Computed values

vdW-DF-cx run on Cu5Ag (space group P-6m2) finished: ΔE_f = 0.08 eV atom⁻¹
r2SCAN+rVV10 run on Sc4NiCu3 (space group P4/mmm) finished: ΔE_f = -0.33 eV atom⁻¹
DFT-LDA run on Cu1 Ni1 Sr2 (space group R3m) (remark: doubtful: it includes the strain energy of another functional's geometry) finished: ΔE_f = -0.04 eV atom⁻¹
DFT (PBEsol) run on YOH (space group R-3m) finished: ΔE_f = -2.34 eV atom⁻¹
OFR2 run on Ag4 As2 Ba1 (space group R-3m) finished: ΔE_f = -0.37 eV atom⁻¹
SevenNet-l3i5 (machine-learned potential) run on C1 Si1 Zr3 (space group Pm-3m) finished: ΔE_f = -0.57 eV atom⁻¹
mBEEF run on Mo1 Ta1 Ti1 W1 (space group F-43m) finished: ΔE_f = -0.07 eV atom⁻¹
DFT (PBEsol) run on Mo2 Pt1 Ti1 (space group P42/mmc) finished: ΔE_f = -0.34 eV atom⁻¹
DFT (PBEsol) run on Al2B2PAs3 (space group Cm) finished: ΔE_f = -0.07 eV atom⁻¹
DFT (PBEsol) run on Ga1 Pt2 Ti1 (space group P63/mmc) finished: ΔE_f = -0.83 eV atom⁻¹
rVV10 run on Ge2 P3 Si1 (space group P-1) finished: ΔE_f = -0.04 eV atom⁻¹
DFT (PBEsol) run on In1 Na5 O4 (space group C2/m) finished: ΔE_f = -1.33 eV atom⁻¹